- a free-standing (110) film of 6 cation layers cut from tetragonal (P42/nmc) HfO2, indexed on a 3.6 × 3.6 × 5.2 Å cell, with 1 HF taken up on each face per 26 Å² cell: r2SCAN+rVV10 (remark: not checked against measurements; it may have no barrier to the lower form; only metastable) distance between cation planes 1 and 2, counting inward from the surface (average of top and bottom faces) 2.590 angstrom, distance between cation planes 2 and 3, counting inward from the surface (average of top and bottom faces) 2.517 angstrom, distance between cation planes 3 and 4, counting inward from the surface (average of top and bottom faces) 2.532 angstrom
- M-phase (P21/c) Hf₀.₅Zr₀.₅O₂ (-101) film with 5 layers of metal ions and vacuum on both sides, alternating Hf/Zr atomic layers, clean surfaces: r2SCAN+rVV10 (remark: not checked against measurements) interplanar spacing of cation planes 1 and 2, indexed from the surface with the higher vacuum energy level 1.776 angstrom, interplanar spacing of cation planes 2 and 3, indexed from the surface with the higher vacuum energy level 1.990 angstrom, interplanar spacing of cation planes 3 and 4, indexed from the surface with the higher vacuum energy level 1.976 angstrom, interplanar spacing of cation planes 4 and 5, indexed from the surface with the higher vacuum energy level 1.792 angstrom